An O atom (bonded to Ru, and to 2 Hf of the surface; one of 2 alike) of intact adsorbed RuO4 on bare m-HfO₂(001) surface (adsorbed at an areal density of 0.95/nm²) was studied in r2SCAN+rVV10 (remark: the surface is metastable, as it has a lower form; a bond of the surface opens), where its O-Ru bond distance equals 1.89 Å, its distance from O to the nearest surface Hf atom equals 2.14 Å, its distance from O to the farthest surface Hf atom bonded to it equals 2.20 Å and its z − z(top heavy atom of the adsorbate-free surface) equals 0.4 Å.